Within r2SCAN-L, an ultrathin sheet of CaPS3 is found to have an electron affinity of 3.93 eV.

Within PBEsol, the (010) surface of Sr2ScNbO6 (P21/c) (11.4 Å film) is found to have an electron affinity of 3.00 eV.

The (100) surface of RbMgSb (P4/nmm) (12.1 Å film) was studied in LDA, where its electron affinity equals 2.92 eV.

the tetragonal Sr2Ca2SbBiO (100) surface (I4mm) (d_slab = 4.8 Å) was studied in HSE06, where its electron affinity equals 2.29 eV.

Neutral Se(Te) (next to 2 Mo and 1 W) in a sheet of Mo2WSe3Te3 (periodic cell with 27 atoms) was studied in PBEsol (remark: doubtful), where its electron affinity equals 3.60 eV.

the orthorhombic Al3Ga2P4As (010) surface (Imm2) (d_slab = 5.8 Å) was studied in HSE06, where its electron affinity equals 4.88 eV.

Within MS0, the (10-10) surface of Na6OTe2 (P-3m1) (11.8 Å film) is found to have an electron affinity of 2.86 eV.

Within r²SCAN, the tetragonal ZnHgMg2Se4 (100) surface (I-42m) (d_slab = 5.9 Å) is found to have an electron affinity of 4.91 eV.

Within HSE06, a slab cut parallel to the (11-20) plane of LuFrS2 (thickness ≈ 8 Å, indices referred to the ordered cell, K substituted for the outermost Fr) is found to have an electron affinity of 1.94 eV.

Within r2SCAN+D3(BJ), a sheet of InGeS3 (C2/m) (2 layers) is found to have an electron affinity of 4.78 eV.

Within HISS+SOC, the monoclinic TiTl2Cl2Br4 (110) surface (C2/m) (d_slab = 11.5 Å) is found to have an electron affinity of 4.54 eV.

Within HSE06, the orthorhombic Cd5S3SeTe (010) surface (Imm2) (d_slab = 8.5 Å) is found to have an electron affinity of 3.95 eV.

Within LDA, the tetragonal VAg2KO4 (100) surface (I-42m) (d_slab = 5.8 Å) is found to have an electron affinity of 4.41 eV.

the tetragonal americium oxychloride (101) surface (P4/nmm) (d_slab = 13.6 Å) was studied in PBEsol+U, where its electron affinity equals 4.07 eV.

An ultrathin sheet of monoclinic RhTeCl (C2/m) (3 layers thick) was studied in HSEsol, where its electron affinity equals 4.30 eV.

the monoclinic SnInI3 (001) surface (C2/m) (d_slab = 11.6 Å) was studied in r²SCAN, where its electron affinity equals 3.59 eV.

the tetragonal Al2Ga3As2Sb3 (100) surface (I-4m2) (d_slab = 4.2 Å) was studied in r²SCAN (remark: doubtful: the cells may differ in a second way, such as a distortion that only some of them made, so their differences needn't come from the stated change), where its electron affinity equals 3.93 eV.

Within PBEsol, the scheelite-type sodium perrhenate (001) surface (d_slab = 8.7 Å) is found to have an electron affinity of 4.54 eV.

Within N12, the tetragonal Zn2Cd3S3Te2 (100) surface (I-4m2) (d_slab = 6.3 Å) is found to have an electron affinity of 3.80 eV.

Within HSE06, the (100) surface of Li2AcBS4 (I-42m) (15.8 Å film) is found to have an electron affinity of 3.82 eV.

the tetragonal SnSrRb2Te4 (001) surface (I-42m) (d_slab = 15.9 Å) was studied in PBEsol+D3(BJ), where its electron affinity equals 3.97 eV.

the monoclinic InCuSrS3 (001) surface (P21/m) (d_slab = 8.1 Å) was studied in r²SCAN, where its electron affinity equals 4.12 eV.

Within HSE06, a (100) film of CsAgBr2 (about 10 Å thick) is found to have an electron affinity of 2.73 eV.

the rhombohedral ZnHg3MgTe5 (11-20) surface (R3m) (d_slab = 6.8 Å) was studied in r²SCAN, where its electron affinity equals 3.84 eV.